First-principles data

## HfMoP₂(010) slab (Imm2), slab thickness = 6.8 Å
DFT-PBEsol results
density of states within about 0.2 eV of the Fermi level: 0.672 states/eV per atom

## CaFe₂P₂, slab model of the (101) surface, ca. 7 Å thick, outermost phosphorus exchanged for arsenic
DFT-r2SCAN results
density of states within about 0.2 eV of the Fermi level: 0.623 states/eV per atom
spin polarisation near the Fermi level: 16.85 %
largest spin moment on one atom: 2.481 μB

## platinum(001) slab (Fm-3m), slab thickness = 5.9 Å
PBE+SOC results
density of states within about 0.2 eV of the Fermi level: 1.796 states/eV per atom

## GaHg (P213), (001) surface, 11.4 Å film
DFT (LDA) results
density of states within about 0.2 eV of the Fermi level: 0.314 states/eV per atom

## RuCoGeSi(100) slab (P2₁), slab thickness = 13.9 Å
DFT-r2SCAN results
density of states within about 0.2 eV of the Fermi level: 0.395 states/eV per atom
spin polarisation near the Fermi level: -5.93 %
largest spin moment on one atom: 1.006 μB

## Nb3CN2 (Amm2), (010) surface, 4.6 Å film
DFT-PBEsol results
density of states within about 0.2 eV of the Fermi level: 1.129 states/eV per atom

## MgLaAuAl(110) slab (F-43m), slab thickness = 12.7 Å
DFT-PBE results
density of states within about 0.2 eV of the Fermi level: 0.583 states/eV per atom

## AgCuAl(100) slab (I4mm), slab thickness = 14.2 Å
DFT-r2SCAN results
remark: doubtful
density of states within about 0.2 eV of the Fermi level: 0.287 states/eV per atom

## ordered Ta₀.₅Nb₀.₅Ru(110) slab (P4/mmm), slab thickness = 4.3 Å
DFT-r2SCAN results
density of states within about 0.2 eV of the Fermi level: 1.127 states/eV per atom

## MnP-type nickel monosilicide(001) slab, slab thickness = 13.7 Å
DFT (LDA) results
density of states within about 0.2 eV of the Fermi level: 0.375 states/eV per atom

## ZrTa₂C₃(010) slab (Immm), slab thickness = 4.6 Å
DFT-PBE results
density of states within about 0.2 eV of the Fermi level: 0.385 states/eV per atom

## NiAs-type SnCu(10-10) slab (P6₃/mmc), slab thickness = 14.6 Å
DFT-PBE results
remark: doubtful
density of states within about 0.2 eV of the Fermi level: 0.392 states/eV per atom

## PdTaNbS₆ (Cm), 2D sheet, 2-layer slab
DFT (LDA) results
density of states within about 0.2 eV of the Fermi level: 0.157 states/eV per atom

## Mn₂FeNi(110) slab (P4/mmm), slab thickness = 8.0 Å
DFT-PBEsol results
remark: doubtful
density of states within about 0.2 eV of the Fermi level: 0.960 states/eV per atom
spin polarisation near the Fermi level: 16.06 %
largest spin moment on one atom: 3.406 μB

## TaMo2 (Cmcm)
WC results
density of states within about 0.2 eV of the Fermi level: 0.453 states/eV per atom

## PdAl₂(311) slab (Fm-3m), slab thickness = 7.1 Å
DFT-PBEsol results
density of states within about 0.2 eV of the Fermi level: 0.455 states/eV per atom

## Pt₂Si₃(0001) slab (P6₃/mmc), slab thickness = 18.1 Å
DFT (LDA) results
density of states within about 0.2 eV of the Fermi level: 0.317 states/eV per atom

## CoNi₂Si₆ (Immm)
DFT-PBEsol results
density of states within about 0.2 eV of the Fermi level: 0.147 states/eV per atom

## PtPdGeSi(100) slab (Pmn2₁), slab thickness = 5.3 Å
PW91 results
density of states within about 0.2 eV of the Fermi level: 0.457 states/eV per atom

## ruthenium, slab model of the (10-10) surface, ca. 9 Å thick, outermost ruthenium exchanged for cobalt
DFT (LDA) results
density of states within about 0.2 eV of the Fermi level: 1.377 states/eV per atom
spin polarisation near the Fermi level: -0.23 %
largest spin moment on one atom: 1.354 μB

## CaBGeP (P4/nmm)
MS2 results
density of states within about 0.2 eV of the Fermi level: 0.255 states/eV per atom

## YIr2Si2 (I4/mmm)
DFT (LDA) results
density of states within about 0.2 eV of the Fermi level: 0.340 states/eV per atom

## Zr2AlC MAX phase (P63/mmc)
DFT-PBE results
density of states within about 0.2 eV of the Fermi level: 0.332 states/eV per atom

## cobalt disilicide, slab model of the (110) surface, ca. 8 Å thick, outermost silicon exchanged for copper
DFT-PBE results
density of states within about 0.2 eV of the Fermi level: 0.732 states/eV per atom
spin polarisation near the Fermi level: -8.69 %
largest spin moment on one atom: 0.388 μB

## ordered Ba₀.₇₅Sr₀.₂₅ (Fm-3m)
PBE+D3(BJ) results
density of states within about 0.2 eV of the Fermi level: 1.439 states/eV per atom
mean Fermi velocity: 2.655 10⁵ m/s

## 1T-Nb₂CS₂
DFT (LDA) results
density of states within about 0.2 eV of the Fermi level: 0.262 states/eV per atom

## Ta₃Ge₄Si₂(001) slab (C222), slab thickness = 6.7 Å
DFT-PBE results
density of states within about 0.2 eV of the Fermi level: 0.975 states/eV per atom

## SrAl4 (I4/mmm), (100) surface, 6.6 Å film
DFT-PBEsol results
remark: doubtful
density of states within about 0.2 eV of the Fermi level: 0.557 states/eV per atom

## TaWMo₃(010) slab (Cm), slab thickness = 6.7 Å
DFT-r2SCAN results
density of states within about 0.2 eV of the Fermi level: 0.885 states/eV per atom

## chromium disulfide (I-42d)
DFT (LDA) results
density of states within about 0.2 eV of the Fermi level: 0.437 states/eV per atom
spin polarisation near the Fermi level: 98.59 %
largest spin moment on one atom: 2.344 μB

## moncheite (platinum ditelluride)
PBE+D3(BJ)-ATM results
density of states within about 0.2 eV of the Fermi level: 0.433 states/eV per atom

## ZrTi₂N₃(001) slab (Immm), slab thickness = 18.6 Å
DFT (LDA) results
density of states within about 0.2 eV of the Fermi level: 0.441 states/eV per atom